Simulation summary

Calculations on CsTcF6 in R-3m (biaxial ε∥ = +3%, (0001) plane) with PET-OMat-S (machine-learned potential) yield a V/N of 21 Å³/atom.
With SevenNet-0 (machine-learned potential), we obtain for Ti2GaC in R3m (-1% axial strain in the [1-100] direction) a V/N of 14 Å³/atom.
With optB88-vdW, we obtain for RhCo2Pt2Al5 in P4/mmm a V/N of 13 Å³/atom.
Calculations on La2YBiO4Te2 in Amm2 with MS-PBEl yield a V/N of 21 Å³/atom.